First-principles data

According to HSE06@PBE, zinc-blende cadmium selenide (space group F-43m, cubic) has a computed widest gap near the Fermi level of 1.320 eV and a computed gap between filled and empty levels of 1.320 eV. When CdSe (F-43m) is measured, the band gap is 1.7 eV (sphalerite, 300 K, direct).
At the HSE06 level, MoWTe4 (space group P-6m2, hexagonal) shows a computed widest gap near the Fermi level of 1.183 eV and a computed gap between filled and empty levels of 1.183 eV.
According to HSE06@PBE, a Pb dopant on a Ge site in a sheet of germanium selenide (1 in 16) has a computed widest gap near the Fermi level of 1.387 eV and a computed gap between filled and empty levels of 1.387 eV.
According to PBEsol, a neutral N vacancy (site 1 of 6) in InGa5N6 (space group Cm) (36-atom cell) has a computed widest gap near the Fermi level of 1.967 eV and a computed gap between filled and empty levels of 0.000 eV.
According to LAK, Zn3SSeTe (space group P3m1) (under +0.75% of biaxial strain in the (0001) plane (on the ordered crystal's own axes)) has a computed widest gap near the Fermi level of 1.060 eV and a computed gap between filled and empty levels of 1.060 eV.
At the HSE06 level, a neutral Mo vacancy in MoPO5 (space group P4/n, tetragonal) (28-atom cell) (remark: doubtful) shows a computed widest gap near the Fermi level of 1.994 eV.
At the r²SCAN level, rutile titanium dioxide (space group P4_2/mnm, tetragonal) shows a computed widest gap near the Fermi level of 2.211 eV and a computed gap between filled and empty levels of 2.211 eV. Measurements on it find a band gap of 3.0 eV (rutile).
At the PBE level, a neutral S vacancy (site 3 of 5) in Cd4Hg2S5Te (space group P1) (24-atom cell) shows a computed widest gap near the Fermi level of 0.551 eV and a computed gap between filled and empty levels of 0.551 eV.
At the RPBE level, an O dopant on a N site in willemite-II silicon nitride (space group I-43d, cubic) (6.25% O) shows a computed widest gap near the Fermi level of 3.753 eV and a computed gap between filled and empty levels of 0.000 eV. Experimentally, undoped Si3N4 (amorphous) has a band gap of 5.0 eV (stoichiometric).
At the PBE0 level, Ta3NbO10 (space group Amm2) shows a computed widest gap near the Fermi level of 4.972 eV and a computed gap between filled and empty levels of 4.972 eV.
According to LDA, a Bi dopant on a Sn site in SnMg2Se3 (space group Immm, orthorhombic) (1 in 5) has a computed widest gap near the Fermi level of 0.878 eV and a computed gap between filled and empty levels of 0.000 eV.
According to GFN1-xTB (tight binding), Ge3Si6C (space group Cm, monoclinic) has a computed widest gap near the Fermi level of 0.282 eV and a computed gap between filled and empty levels of 0.282 eV.
According to PBEsol, a Ge dopant on a Ga site in AlGaIn2P4 (space group P1, triclinic) (under -2% of biaxial strain in the (001) plane (on the ordered crystal's own axes), 1 in 4) has a computed widest gap near the Fermi level of 0.832 eV and a computed gap between filled and empty levels of 0.000 eV. In the lab, undoped Al0.25Ga0.25In0.5P (alloy, F-43m) shows a band gap of 2.25 eV (disordered alloy, at direct-indirect crossover composition).
At the LDA level, a Si dopant on an As site in niobium oxide arsenate (space group P4/nmm, tetragonal) (1 in 4) shows a computed widest gap near the Fermi level of 3.427 eV and a computed gap between filled and empty levels of 0.000 eV.
At the TPSS level, a Si dopant on an Al site (site 1 of 3) in Al3GaAs4 (space group R3m, rhombohedral) (8.33% Si) shows a computed widest gap near the Fermi level of 0.790 eV and a computed gap between filled and empty levels of 0.000 eV. When undoped Ga0.25Al0.75As (alloy, F-43m) is measured, the band gap is 2.0 eV (300 K, indirect, Schottky barrier photoresponse).
At the PBE level, In substituting for Al in AlBN2 (space group P-4m2) (1 in 8) shows a computed widest gap near the Fermi level of 3.093 eV and a computed gap between filled and empty levels of 3.093 eV.